Simulation summary

Within DFT (LDA), a (110)-oriented Pd1 Ta1 surface (P4/mmm) (11.8 Å slab) (remark: doubtful: it includes the strain energy of another functional's geometry) is found to have a surface formation energy of 2.74 J/m².
Within DFT (LDA), the (100) surface of InGa2As2Sb (I-4m2) (8.4 Å film) (remark: doubtful: it includes the strain energy of another functional's geometry) is found to have a surface formation energy of 0.69 J/m².
Within r2SCAN+rVV10, a (11-20)-oriented O6 Pt1 Sr1 Te1 surface (P312) (10.5 Å slab) (remark: doubtful: it includes the strain energy of another functional's geometry) is found to have a surface formation energy of 1.75 J/m².
a (11-20)-oriented Cs1 P2 Rb1 Zn2 surface (P-3m1) (4.1 Å slab) was studied in DFT-PBEsol, where its surface formation energy equals 0.38 J/m².
Within BEEF-vdW, a (010)-oriented Ba4 I4 Te1 surface (C2/m) (7.3 Å slab) (remark: doubtful: it includes the strain energy of another functional's geometry) is found to have a surface formation energy of 0.34 J/m².
a (10-10)-oriented Mg2 Mn1 Pd3 surface (P-3m1) (11.4 Å slab) was studied in SevenNet-l3i5 (machine-learned potential) (remark: not the ground state), where its surface formation energy equals 1.29 J/m².
a (100)-oriented marcasite-type osmium ditelluride surface (21.1 Å slab) was studied in SCAN (remark: doubtful: it includes the strain energy of another functional's geometry), where its surface formation energy equals 1.78 J/m².
Within r2SCAN+SOC, a (100)-oriented C4 Mo1 Ti4 surface (I4/m) (6.8 Å slab) (remark: doubtful: it includes the strain energy of another functional's geometry) is found to have a surface formation energy of 2.62 J/m².